Calculated properties

Q: What does transition-state theory on HSE06-D3(BJ)//r2SCAN+rVV10 give for the etch step (*C)2SiH2 + H(g) → (*C)SiH3 + *C• (H• breaking the Si-C back bond, from the Si side; once the site has reacted with 1 H2) on H-terminated 4H-SiC(0001) (one H per surface Si atom) (0.98 nm² supercell) (remark: this method missed its lab check on barriers; a lower path may exist; on the hexagonally stacked one of this polytype's two terraces; semilocal DFT tends to lower or remove radicals' barriers)?
A: The log₁₀[r(1 Torr, 25 °C)/s⁻¹] for reaction from the gas phase (r per free site) is 2.9, the log₁₀[r(1 Torr, 250 °C)/s⁻¹] for reaction from the gas phase (r per free site) is 3.9 and the log₁₀[r(1 Torr, 600 °C)/s⁻¹] for reaction from the gas phase (r per free site) is 4.5.

Task: estimate the transition-state theory on HSE06-D3(BJ)//r2SCAN+rVV10 result for the reaction Si-H* + AlMe2Cl → Si-AlMeCl* + CH4 (ligand exchange on a hydrogen-ended surface) on 2×1-reconstructed Si(100) surface with each dimer atom capped by a single hydrogen atom (1.18 nm² surface cell) (remark: not checked against measurements).
Answer: log10 of the pseudo-first-order rate constant (s⁻¹) for reaction of a free site with the gas at 1 Torr and 100 °C -6.2, log10 of the pseudo-first-order rate constant (s⁻¹) for reaction of a free site with the gas at 1 Torr and 200 °C -4.8, log10 of the pseudo-first-order rate constant (s⁻¹) for reaction of a free site with the gas at 1 Torr and 300 °C -3.9, log10 of the pseudo-first-order rate constant (s⁻¹) for reaction of a free site with the gas at 1 Torr and 400 °C -3.2, lg(k/s⁻¹) for passage over the barrier from the adsorbed state at 100 °C -3.5 and lg(k/s⁻¹) for passage over the barrier from the adsorbed state at 200 °C -0.2

Q: What does transition-state theory on RPBE//r2SCAN+rVV10 give for the reaction GaCl3(g) + H* → GaCl2* + HCl(g) (exchange with a surface group; the two bonds swap partners) at a surface Ge atom next to Si on H-covered Si(001)-2×1 (2.36 nm² cell) (remark: not checked against measurements)?
A: The log10 of the gas-surface reaction rate in s⁻¹ per free site at a reactant gas pressure of 1 Torr and 400 °C is -7.1, the log10 of the gas-surface reaction rate in s⁻¹ per free site at a reactant gas pressure of 1 Torr and 600 °C is -4.9, the log10 of the gas-surface reaction rate in s⁻¹ per free site at a reactant gas pressure of 1 Torr and 800 °C is -3.4 and the log10 of the gas-surface reaction rate in s⁻¹ per free site at a reactant gas pressure of 1 Torr and 1000 °C is -2.4.

Task: estimate the transition-state theory on r2SCAN+rVV10 result for the reaction O-AlEt2* + H2O → O-AlEt(OH)* + C2H6 (co-reactant's ligand exchange; following O-H* + AlEt3 → O-AlEt2* + C2H6; the grafted Al is bonded to one O and one OH of the surface) on a-InGaZnO₄ with 6.9 OH/nm² (surface cell area 1.16 nm²) (remark: this method missed its lab check on barriers; one patch of a glass that a learned potential made; the reference surface relaxed to a lower form).
Answer: log10 of the gas-surface reaction rate in s⁻¹ per free site at a reactant gas pressure of 1 Torr and 100 °C 3.1, log10 of the gas-surface reaction rate in s⁻¹ per free site at a reactant gas pressure of 1 Torr and 200 °C 2.6, log10 of the gas-surface reaction rate in s⁻¹ per free site at a reactant gas pressure of 1 Torr and 300 °C 2.4, log10 of the gas-surface reaction rate in s⁻¹ per free site at a reactant gas pressure of 1 Torr and 400 °C 2.2, common logarithm of the rate constant in s⁻¹ for the adsorbed reactant to cross the barrier at 100 °C 4.1 and common logarithm of the rate constant in s⁻¹ for the adsorbed reactant to cross the barrier at 200 °C 5.8

Task: estimate the transition-state theory on ωB97M-V//r2SCAN+rVV10 result for the etch step CH3Cl(g) → CH3 (on 1 N) + Cl (on 1 Si) (CH3Cl breaking its C-Cl bond) on clean β-Si₃N₄(0001) (surface unit cell of 1.50 nm²) (remark: not checked against measurements; the surface is metastable, as it has a lower form).
Answer: log10 of the rate of passing over the activation barrier in s⁻¹ per available site, gas reactant at 1 Torr, 250 °C 1.1, log10 of the rate of passing over the activation barrier in s⁻¹ per available site, gas reactant at 1 Torr, 600 °C 1.3, lg(k/s⁻¹) at 25 °C, reactant already adsorbed -6.3, lg(k/s⁻¹) at 250 °C, reactant already adsorbed 1.6 and lg(k/s⁻¹) at 600 °C, reactant already adsorbed 5.9

Task: estimate the transition-state theory on HSE06-D3(BJ)//r2SCAN+rVV10 with a ωB97M-V cluster correction result for the reaction SiCl2(g) + Cl* → SiCl3* (insertion in a surface bond) at a surface Ge atom on chlorine-terminated Ge(111) surface (surface cell area 1.25 nm²) (remark: not checked against measurements).
Answer: log10 of the gas-surface reaction rate in s⁻¹ per free site at a reactant gas pressure of 1 Torr and 300 °C -2.3, log10 of the gas-surface reaction rate in s⁻¹ per free site at a reactant gas pressure of 1 Torr and 400 °C -1.8, log10 of the gas-surface reaction rate in s⁻¹ per free site at a reactant gas pressure of 1 Torr and 500 °C -1.4, common logarithm of the rate constant in s⁻¹ for the adsorbed reactant to cross the barrier at 300 °C 5.8, common logarithm of the rate constant in s⁻¹ for the adsorbed reactant to cross the barrier at 400 °C 6.6 and common logarithm of the rate constant in s⁻¹ for the adsorbed reactant to cross the barrier at 500 °C 7.2

Task: estimate the transition-state theory on ωB97M-V//r2SCAN+rVV10 result for the etch step (*O)3SiF + HF(g) → (*O)2SiF2 + *OH (HF breaking the Si-O back bond, with a neighbouring group of the surface as the proton's relay) on a-SiO₂ with 4.1 OH/nm² (1.45 nm² cell, Si site starting with one 1.59 Å bond to F and 1.60, 1.63 and 1.63 Å bonds to O) (remark: r2SCAN+rVV10 missed its lab check on barriers; one patch of a glass that a learned potential made; one site of one small amorphous model; the reference surface relaxed to a lower form; the surface is metastable, as it has a lower form).
Answer: log10 of the rate of passing over the activation barrier in s⁻¹ per available site, gas reactant at 1 Torr, 25 °C -17.0, log10 of the rate of passing over the activation barrier in s⁻¹ per available site, gas reactant at 1 Torr, 250 °C -9.0, log10 of the rate of passing over the activation barrier in s⁻¹ per available site, gas reactant at 1 Torr, 600 °C -4.7, lg(k/s⁻¹) at 25 °C, reactant already adsorbed -16.1, lg(k/s⁻¹) at 250 °C, reactant already adsorbed -4.0 and lg(k/s⁻¹) at 600 °C, reactant already adsorbed 2.4

Q: What does transition-state theory on rev-vdW-DF2//r2SCAN+rVV10 give for the etch step *Hf + *OH + HBr(g) → *Hf-Br + H2O(g) (HBr turning OH into H2O; once the site has reacted with 1 HBr) on clean a-HfO₂ (surface unit cell of 1.19 nm²) (remark: not checked against measurements; one patch of a glass that a learned potential made; the barrier may be largely the molecule's release from another site; the products lie above the transition state)?
A: The log10 of the rate of passing over the activation barrier in s⁻¹ per available site, gas reactant at 1 Torr, 25 °C is -11.5, the log10 of the rate of passing over the activation barrier in s⁻¹ per available site, gas reactant at 1 Torr, 250 °C is -5.5, the log10 of the rate of passing over the activation barrier in s⁻¹ per available site, gas reactant at 1 Torr, 600 °C is -2.2, the lg(k/s⁻¹) at 25 °C, reactant already adsorbed is -11.1, the lg(k/s⁻¹) at 250 °C, reactant already adsorbed is -0.9 and the lg(k/s⁻¹) at 600 °C, reactant already adsorbed is 4.5.

Task: estimate the transition-state theory on r2SCAN+rVV10 result for the ligand transfer F* + BCl3 → Cl* + BFCl2, which hands Cl to a top Zr atom (originally bonded to 5 F and 3 O) on fluorinated (-111) facet of m-ZrO₂ carrying 18.0 F per square nanometre (surface unit cell of 1.33 nm²) (remark: this method missed its lab check on barriers; a higher saddle may lie on the way; the starting site has a lower form; the surface is metastable, as it has a lower form).
Answer: log10 of the rate of passing over the activation barrier in s⁻¹ per available site, gas reactant at 1 Torr, 150 °C 0.3, log10 of the rate of passing over the activation barrier in s⁻¹ per available site, gas reactant at 1 Torr, 250 °C 0.5, log10 of the rate of passing over the activation barrier in s⁻¹ per available site, gas reactant at 1 Torr, 350 °C 0.6, lg(k/s⁻¹) at 150 °C, reactant already adsorbed 6.5, lg(k/s⁻¹) at 250 °C, reactant already adsorbed 7.4 and lg(k/s⁻¹) at 350 °C, reactant already adsorbed 8.1